Calculated properties

Within PBE+U, GdIr4Cu2Zn6 in Immm is found to have a largest spin moment on one atom of 6.910 μB. Within HSE06@PBE, Zr3GeO8 in C2/m (in the Sn3GeO8 lattice) is found to have a computed smallest direct gap of 4.062 eV. ordered Mg0.5Zn0.5Se in R-3m (-1% strain applied along the [0001] axis) was studied in GGA-PBE, where its mean electron mass equals 0.21 m_e. Within GGA-PBE, clinoenstatite (MgSiO3) in P21/c (shear strain of +1.12% between the [010] and [001] directions) is found to have a mean distance to the nearest neighbour of 1.709 Å, a shortest distance from Mg to its first shell of neighbours of 2.002 Å and a longest distance from Mg to its first shell of neighbours of 2.532 Å. WNiGe in P4/nmm was studied in GGA-PBE, where its density equals 12.62 g/cm³, its mean distance to the nearest neighbour equals 2.437 Å, its lattice constant a equals 3.512 Å, its lattice constant c equals 6.722 Å and its mean distance from the W site to its 13 nearest neighbours equals 2.891 Å. Ga8Se7S in P3m1 (+0.5% biaxial strain in the (0001) plane) was studied in PBE+D3(BJ), where its computed band gap equals 0.7 eV. Within PBE0@PBE, Ga4TeSe2S in P3m1 (+0.5% strain applied along the [11-20] axis) is found to have a computed band gap of 1.7 eV. Within GGA-PBE, Ba2FeTaO6 in P4/mmm is found to have a lattice constant a of 4.028 Å, a lattice constant c of 8.481 Å, a density of 7.332 g/cm³ and a mean distance to the nearest neighbour of 2.159 Å. Within GGA-PBEsol, MnFeNi2 in P4/mmm (remark: not the ground state) is found to have a density of states at the Fermi level of 1.272 states/eV per atom, a spin polarisation near the Fermi level of 36.35 % and a largest spin moment on one atom of 2.303 μB. PbSi2CGe2 in Imm2 (in the SnSi2CGe2 lattice) was studied in optB86b-vdW, where its density of states within about 0.2 eV of the Fermi level equals 0.279 states/eV per atom. Within GGA-PBE, MgGeZnO3 in P3m1 (remark: doubtful) is found to have a mean electron mass of 0.78 m_e. ordered Cd0.5Zn0.5Te in P3m1 (+1% equibiaxial strain in (0001)) was studied in PET-MAD-S 1.6 (machine-learned potential), where its lowest optical phonon at the zone centre (negative if imaginary) equals 35.96 cm⁻¹. An isolated sheet of ordered W0.5Mo0.5Te2 (+3% uniaxial strain along the shortest lattice vector) was studied in GGA-PBE, where its lattice constant a equals 3.654 Å, its lattice constant b equals 6.105 Å, its mean distance to the nearest neighbour equals 2.725 Å, its height between the outermost atoms equals 3.586 Å, its shortest distance from Te to its first shell of neighbours equals 2.725 Å and its longest distance from Te to its first shell of neighbours equals 2.750 Å. An isolated sheet of ordered W0.25Mo0.75O3 (uniaxially strained in-plane by +2%, normal to a shortest lattice vector, remaining dimensions unchanged) was studied in r²SCAN, where its mean distance to the nearest neighbour equals 1.801 Å, its height between the outermost atoms equals 6.303 Å, its shortest distance from O to its first shell of neighbours equals 1.662 Å and its longest distance from O to its first shell of neighbours equals 1.966 Å. Within CHGNet 0.3.0 (machine-learned potential), Mg2ZrTiO6 in P4/mmm (at 5 GPa) is found to have a lowest optical phonon at the zone centre (negative if imaginary) of -324.1 cm⁻¹. Within GGA-PBE, LuPtSn in P-62m (+2% equibiaxial strain in (0001)) is found to have a density of states within about 0.2 eV of the Fermi level of 0.350 states/eV per atom, an energy relative to the unstrained cell of 5.067 meV/atom and a mean in-plane stress, positive in tension of 1.815 GPa. Within r²SCAN, HgPbO3 in R32 is found to have a lattice constant a of 5.842 Å, a lattice constant c of 14.87 Å, a density of 10.33 g/cm³, a mean distance to the nearest neighbour of 2.212 Å, a shortest distance from Hg to its first shell of neighbours of 2.259 Å and a longest distance from Hg to its first shell of neighbours of 2.259 Å. ordered LaI1.5Br1.5 in P-6 was studied in PET-MAD-S 1.6 (machine-learned potential) (remark: without LO-TO splitting), where its top optical phonon equals 148 cm-1. Within HSE06, In2Ga2S2TeSe in P31m is found to have a computed band gap of 0.7 eV. A sheet of WMoSe4 (+0.75% uniaxial strain in its plane, at right angles to a shortest lattice vector) was studied in Stillinger-Weber (force field) (remark: without LO-TO splitting), where its top optical phonon equals 392 cm-1. Within PBE0, wurtzite InN in P63mc is found to have a computed smallest direct gap of 1.057 eV. As measured, it has a band gap of 0.7 eV (300 K, direct). MgSn2SSe2 in P-3m1 was studied in PET-OMat-S (machine-learned potential), where its bulk modulus equals 56 GPa. ilmenite-type MgGeO3 in R-3 (at 2.5 gigapascals) was studied in PBE+D3, where its mean electron mass equals 0.32 m_e. niningerite (MgS) (-1% equibiaxial strain in (001)) was studied in LDA, where its computed band gap equals 2.6 eV.